Crystal	Space group	Method	Mean atomic volume [Å³ per atom]
Ba2Ga4AlGe3	P-4m2	r²SCAN	23.0